Simulation summary

According to r²SCAN, monoclinic Co6Fe3Si3O16 in C2, No. 5 has a largest atomic moment of 3.59 μB and a lead of parallel spins over the best other order of -96 meV per magnetic atom.
At the r2SCAN+rVV10 level, FeNbSe3 in P21/m shows a largest atomic moment of 2.79 μB, a magnetisation of 0.00 T, a size of the spin polarisation at Fermi level of 0.0 % and a lead of parallel spins over the best other order of -163 meV per magnetic atom.
At the r2SCAN+U level, monoclinic RbCr2F6 in P2/m, No. 10 (remark: the magnetic order is undecided) shows a largest atomic moment of 3.09 μB, a magnetisation of 0.63 T and a size of the spin polarisation at Fermi level of 100 %.
At the r2SCAN+U level, monoclinic Li3Ni4Al3O10 in Pm, No. 6 shows a largest atomic moment of 1.66 μB and a magnetisation of 0.00 T.
According to r²SCAN, Ba2YCu3O7 in Pmmm has a largest atomic moment of 0.40 μB, a magnetisation of 0.00 T, a size of the spin polarisation at Fermi level of 0.0 % and a lead of parallel spins over the best other order of -26 meV per magnetic atom.
At the r²SCAN level, orthorhombic UNi4Si in Cmmm, No. 65 shows a largest atomic moment of 1.83 μB, a magnetisation of 0.00 T, a size of the spin polarisation at Fermi level of 0.0 % and a lead of parallel spins over the best other order of -27 meV per magnetic atom.
According to r²SCAN, orthorhombic LaVO3 in Imma, No. 74 has a largest atomic moment of 1.44 μB, a magnetisation of 0.00 T and a lead of parallel spins over the best other order of -38 meV per magnetic atom. When LaVO3 (distorted perovskite) is measured, the ordered moment is 1.3 μB (for V, 4.2 K, neutron diffraction).
According to r²SCAN, monoclinic NaPdF4 in P21/c, No. 14 has a largest atomic moment of 0.54 μB and a magnetisation of 0.00 T.